HSE06 on r²SCAN geometries gives an O atom (bonded to 1 In, 1 Ga and 2 Zn; to 1 In, 1 Ga and 1 Zn without the defect; 2.85 Å from the defect) at an O vacancy (charge 0; the missing O was bonded to 2 Ga and 1 Zn; nearest metals Ga at 1.4 Å, Ga at 1.4 Å, Zn at 2.1 Å, In at 3.1 Å and Zn at 3.2 Å) in amorphous In-Ga-Zn oxide (In:Ga:Zn = 1:1:2) (remark: such values missed their lab check; a learned potential made the glass) a ¹⁷O C_Q of 2.39 MHz.